Calculated properties

crystal & space group & theory & second-order elastic constant C44 [GPa] & Hill-averaged Poisson ratio & isotropic aggregate VP [km/s] & polycrystalline shear wave velocity [km/s] & Debye temperature from elastic constants [K] \\
\hline
Pt2Cu3Ag2 & R3m & PET-OMAD-S (machine-learned potential) & 43.10 & 0.345 & 4.264 & 2.076 & 288.0 \\